DFT results

crystal	space group	case	functional	remark	result
InGaSe2	P3m1	sheet, 2 layers	PBEsol+D3	-	calculated lowest direct band-gap energy E_dir 1.062 eV
strontium calcium antimonide (SrCaSb)	I4/mmm	(100) slab, 9.7 Å film	DFT-r2SCAN	-	calculated lowest direct band-gap energy E_dir 0.198 eV
titanium indium oxide (Ti6In2O)	Fm-3m	-	HISS	-	calculated lowest direct band-gap energy E_dir 0.427 eV; m_h* (harmonic average over directions) 1.106 m0
Fr2NaAlCl6	Fm-3m	(110) surface, 14.6 Å film	OFR2	-	calculated lowest direct band-gap energy E_dir 3.865 eV
Hf2SnS5Se	Cm	sheet, 1 layer	HSE06+D3(BJ)	-	calculated lowest direct band-gap energy E_dir 2.122 eV
potassium thorium gold telluride (K2ThAu2Te4)	C2/m	(100) slab, 8.1 Å film	DFT-HSE06	-	calculated lowest direct band-gap energy E_dir 1.081 eV
CdZn4S3Te2	Imm2	-	DFT-PBEsol	-	calculated lowest direct band-gap energy E_dir 0.743 eV
In2Te5(II)	-	isolated sheet, 1 layer	r²SCAN+D3(BJ)	doubtful: the cells may differ in a second way, such as a distortion that only some of them made, so their differences needn't come from the stated change	calculated lowest direct band-gap energy E_dir 1.587 eV
YAgS2	P2/m	(100) surface, 19.4 Å film	r²SCAN+SOC	-	calculated lowest direct band-gap energy E_dir 2.386 eV
sodium indium oxide (Na5InO4)	Pmmn	(010) slab, 11.4 Å film	DFT-PBEsol	-	calculated lowest direct band-gap energy E_dir 1.454 eV
SrTeF6	C2/m	(100) surface, 13.4 Å film	DFT-HSE06	-	calculated lowest direct band-gap energy E_dir 5.726 eV
sodium thallium bromide (Na2Tl3Br5)	-	film, in (100) orientation,, about 13 Å thick (on the ordered crystal's own axes), with In for the outermost Tl	HSE12+SOC	-	calculated lowest direct band-gap energy E_dir 3.437 eV